According to HSE06, indium(III) antimonide [Cmcm, no. 63] ((010) plane strained biaxially by -1%) has a calculated band gap E_g of 0.00 eV. Measurements on unstrained InSb (cubic, F-43m) find a band gap of 0.18 eV (300 K). At the SOGGA11 level, Hf₄Nb₃C₆ [R3̄m, no. 166] (fixed Al₄Nb₃C₆ cell) shows a calculated band gap E_g of 0.00 eV. According to PBEsol, antimony oxybromide [P4/nmm, no. 129] (+4.5% equibiaxial strain in (001), other strain components zero) has a calculated band gap E_g of 1.26 eV. At the GW (G₀W₀@LDA) level, rock-salt sodium fluoride [Fm3̄m, no. 225] ((001) plane strained biaxially by +0.8%) shows a calculated band gap E_g of 11.01 eV. In the lab, unstrained NaF (NaCl structure, Fm-3m) shows a band gap of 11.6 eV. According to r²SCAN+D3(BJ), silver(II) hexafluoroantimonate [P1̄, no. 2] ((001) plane strained biaxially by +1.6%) has a calculated band gap E_g of 0.00 eV. At the r2SCAN level, Cr3Zn3O8 [R-3m] shows a calculated band gap E_g of 0.00 eV. According to SOGGA, FeZnPb₂O₆ [R3, no. 146] (+3% uniaxial deformation along [0001]) has a calculated band gap E_g of 0.00 eV. According to HSE06, LaCe2Fe3Ge9 [Fmm2] (+1.5% biaxial strain in the (001) plane, other dimensions held) has a calculated band gap E_g of 0.00 eV. At the LDA level, KCdCrBr₆ [P312, no. 149] ((0001) plane strained biaxially by +0.5%) shows a calculated band gap E_g of 1.37 eV. At the DD-RSH-CAM level, HgInTeI [P3m1] (+1.6% biaxial strain in the (0001) plane, other dimensions held) shows a calculated band gap E_g of 1.50 eV. According to optB86b-vdW, V₆CrMn [Cmmm, no. 65] (at 5 gigapascals) has a calculated band gap E_g of 0.00 eV. According to LDA, Ag₆BiSbO₈ [R3, no. 146] has a calculated band gap E_g of 0.00 eV. At the r2SCAN level, C₂H₆N₄Se₂ [P2₁/c, no. 14] (+1.5% equibiaxial strain in (001), other strain components zero) shows a calculated band gap E_g of 1.52 eV. According to HSE06+D3(BJ), TiPt₂S₅Se [P3m1, no. 156] ((0001) plane strained biaxially by +1%) has a calculated band gap E_g of 0.66 eV. At the r²SCAN+D3(BJ) level, C₅H₇N₁₁O₆ [P1̄, no. 2] (at 1 gigapascals) shows a calculated band gap E_g of 1.95 eV. At the EV93 level, TiV₂CrC₄ [R3m, no. 160] (fixed ZrV₂CrC₄ cell) shows a calculated band gap E_g of 0.00 eV.